Formula, Symmetry, Case, Theory, Calculated band gap [eV]
Mg₂SeTe, R3̄m, +1% axial strain in the [11̄00] direction, optB88-vdW, 0.54
GaBAs2, P3m1, -1.2% biaxial strain in the (0001) plane, HSE03, 0.50
AgAlSTe, I212121, -, DFT-HSE06, 1.93
Ga₃CuY₂, Cm, -, WC, 0.00
ZnMg₃O₄, Pmmm, under an applied pressure of 8 GPa, PBEsol+D3(BJ), 3.23
InAlRaTe₄, I222, +2.4% axial strain in the [100] direction, LMBJ, 1.83
Hf₃C₂F, P3̄m1, constrained to the Hf₃C₂N lattice, DFT (LDA), 0.00
SrCa2Se3, P-3m1, -, DFT-PBEsol, 1.90
AlGaSb₂, R3m, +2.4% biaxial strain parallel to (0001), DFT-HSE06, 0.45
SnTaZrS₆, P3m1, under an applied pressure of 2 GPa, HSE06+D3(BJ), 0.00
Mo₃TiN₄, P6̄m2, -, HSEsol, 0.00
Zn₂HgMgTe₄, P3m1, -, DFT-HSE06, 1.35
Cd₃PbSe₄, Cm, -, vdW-DF3-opt2, 0.90
GeSiCSn, Cc, under an applied pressure of 5 GPa, DFT-HSE06, 0.43
Cu₆LiGe, P6̄m2, constrained to the PdCu₆Ge lattice, DFT-HSE06, 0.00
In₄MgAgLa, P4/mmm, -, DFT-HSE06, 0.00